G0W0@ωB97X-D3(BJ)//ωB97X-D3(BJ) predicts that gaseous THF (name: tetrahydrofuran) (remark: not checked against measurements) has an IE of occupied level 11, numbered from the top with degenerate levels merged of 23.8 eV, an IE of occupied level 12, numbered from the top with degenerate levels merged of 25.0 eV and an IE of occupied level 13, numbered from the top with degenerate levels merged of 31.2 eV.